Simulation summary

Within r2SCAN, AlY₃O₆ (R-3, rhombohedral) is found to have a me* (∥ ab) of 1.7 m_0 and an electron effective mass along c of 1.6 m_0.